Simulation summary

CH₂CCH on the (100) surface of iridium by rev-vdW-DF2 -> q_ads (Bader) -0.35 e, work function change upon adsorption at one adsorbate per 1.19 nm² -0.47 eV, ω_max of the adsorbate (harmonic) 3102 cm-1
O3 adsorbed on Rh(211) precovered with 1.7 acac per nm², 1.78 nm² cell, acac: acetylacetonate by rev-vdW-DF2 (remark: an adsorbed state may be short-lived; only a state on top of the layer, and a chemisorbed one may have been missed; it may split as it lands) -> q_ads (Bader) -0.37 e, ΔWF on adsorption 0.70 eV, ω_max of the adsorbate (harmonic) 1061 cm-1
F2 adsorbed on hydroxylated bixbyite In2O3(111), with 3.4 bridging OH per nm², coverage 0.56 per nm², intact by r²SCAN+rVV10 (remark: partly dissociated, with a bond stretched by over 18%; at best metastable, as a reacted form is lower in r2SCAN+rVV10) -> adsorbate net charge from Bader analysis -0.55 e, shift in the local vacuum level above the surface upon adsorption 0.61 eV
CH₂ adsorbed on the Mo(110) surface precovered with 1.8 × 10^14 CH₂CHCHCH₂/cm², 1.12 nm² cell by rev-vdW-DF2 (remark: the layer has a lower arrangement that the search missed) -> q_ads (Bader) -0.83 e, ΔWF on adsorption -0.13 eV, ω_max of the adsorbate (harmonic) 2937 cm-1
Ni(CH3NC(CH3)NCH2)(Me-amd) adsorbed on Al-terminated Ni2Al3(10-11), Me-amd: N,N'-dimethylacetamidinate by rev-vdW-DF2 -> q_ads (Bader) -4.76 e, work function change upon adsorption at one adsorbate per 1.93 nm² -0.44 eV, ω_max of the adsorbate (harmonic) 3054 cm-1
adsorbed CH₃ on iPr-amd-precovered (1.2 nm⁻²) Al/Ni-terminated NiAl(110), 1.64 nm² cell, iPr-amd: N,N'-diisopropylacetamidinate by rev-vdW-DF2 -> q_ads (Bader) -0.59 e, ΔWF on adsorption -0.10 eV, ω_max of the adsorbate (harmonic) 2916 cm-1
Ru(101̄0) with adsorbed CO and no other surface species or termination layer, coverage 1.09 per nm², intact by r²SCAN+rVV10 -> adsorbate net charge from Bader analysis -0.26 e, adsorbate-induced work-function shift, Δφ 0.38 eV
SiHCl₂ adsorbed on the Si-terminated Mo₃Si(110) surface pre-covered by 17.7 Mo nm⁻², 1.35 nm² cell by rev-vdW-DF2 (remark: an adsorbed state may be short-lived) -> q_ads (Bader) -0.57 e, ΔWF on adsorption 0.04 eV, ω_max of the adsorbate (harmonic) 2088 cm-1